Calculated properties

With HSE06 on r2SCAN+rVV10 geometries, we obtain for perovskite BaTiO3 with 4 La for Ba and 4 Sc for Ti in 8 formula units (one quasi-random cell, stress-free) (remark: not checked against measurements) an energy of formation from the perovskites, 0.5 BaTiO$_3$ + 0.5 LaScO$_3$ of 61.9 meV per formula unit.